AK13 run on Cd3InAlS6 in R3m, rhombohedral, with the lattice vectors of Zn3InAlS6 finished: calculated VBM–CBM gap = 0.9 eV